First-principles data

r2SCAN predicts that Sr5Ge4 (space group Pnma, orthorhombic) has a nearest-neighbour Ge–Ge distance of 2.50 Å and a minimum Sr–Ge interatomic distance of 3.17 Å. r2SCAN predicts that Sc5TiAl4 (space group P4/mmm) has a d ln μ/d ln V of the magnetic moment μ of 1.04 and a B of 80.0 GPa. r2SCAN gives TiTaRh (space group C2/m, monoclinic) a number of electrons in occupied 3d states per Ti atom of 2.8, a Ti 3d-band center vs. EF (occupied states) of -2.11 eV, a number of electrons in occupied 5d states per Ta atom of 4.0, a Ta 5d-band center vs. EF (occupied states) of -2.78 eV, a number of electrons in occupied 4d states per Rh atom of 8.3 and a Rh 4d-band center vs. EF (occupied states) of -3.64 eV. r2SCAN predicts that Ni2AuZn4 (space group I4/mmm, tetragonal) has an unscreened plasma energy of the conduction electrons of 5.66 eV, a minimum unscreened ħω_p over polarizations of 4.20 eV, an energy of the lowest-lying plasmon of 12.31 eV, a plasmonic quality factor −ε1/ε2 at 633 nm of 0.61, a total solar absorptance of an opaque surface of 31 % and a luminous transmittance T_lum for a 10 nm thin film of 31 %. HSE06 gives SrAgMgF6 (space group P4_2nm, tetragonal) a theoretical bandgap energy of 2.56 eV. r2SCAN gives Ta2NbIr (space group P4_2/mmc, tetragonal) a ρλ product along the least favorable axis of 17.4 ×10⁻¹⁶ Ω m². r2SCAN gives Pt3IrO8 (space group P6_3mc, hexagonal) a Bader volume averaged over Pt sites of 12.8 Å3, a Bader volume averaged over Ir sites of 13.0 Å3 and a Bader volume averaged over O sites of 11.5 Å3. r2SCAN gives Mg2Zr3TaN6 (space group C2/m, monoclinic) an imaginary part of the interband dielectric function at 3 eV of 3.8 and an imaginary part of the interband dielectric function at 5 eV of 4.0. r2SCAN+rVV10 predicts that SrPS4 (space group P-1) has a C24 of 4.2 GPa, a C25 of -3.1 GPa, a C26 of -9.7 GPa, a C34 of -6.0 GPa, a C35 of 9.0 GPa and a C36 of -4.7 GPa. r2SCAN+rVV10 gives KMo3S3 (space group P6_3/m, hexagonal) a density of electronic states at εF of 0.007 per eV per atom. r2SCAN predicts that Li2AlO(BO3) (space group P2_1/c, monoclinic) has a shear modulus μ of 38.9 GPa, an E-modulus of 99.5 GPa, a Poisson's ratio ν of 0.28, a mass density of 2.37 g/cm^3, a B of 63.4 GPa and a universal anisotropy index A^U of 2.0. r2SCAN+U predicts that Ba2Ni(OH)6 (space group P2_1/c, monoclinic) has an n-type DOS effective mass of 7.4 m_0, an effective conduction band density of states (300 K) of 5e+20 cm⁻³, an energy distance to the next-lowest conduction band with the same spin orientation of 0.19 eV, an effective mass (holes) of 15 m_0, a hole DOS effective mass of 12 m_0 and a Nv at 300 K of 1.1e+21 cm⁻³.